{"formula": "Ni3AuAl", "sg": "P213", "xc": "DFT-PBE", "maximum local spin moment [μB]": 0.000}